When InZnAsTe [R3m, rhombohedral] is calculated with r²SCAN + SOC (remark: The undoped crystal's own electrons and holes change the coefficient by 10 μV/K or more up to 10¹⁸ per cm³ at 600 K and up to 10¹⁹ at 900 K, and the second set's often at heavier doping and lower temperature too. Those values hang on the gap, and on giving electrons and holes the same relaxation time. r2SCAN usually makes a gap too narrow. HSE06 gives these bands a gap of 0.81 eV), the intrinsic conductivity per unit relaxation time (σ/τ) at T = 300 K is 7e-05 ×10¹⁸ per Ω m s, the intrinsic conductivity per unit relaxation time (σ/τ) at T = 600 K is 0.024 ×10¹⁸ per Ω m s and the intrinsic conductivity per unit relaxation time (σ/τ) at T = 900 K is 0.21 ×10¹⁸ per Ω m s.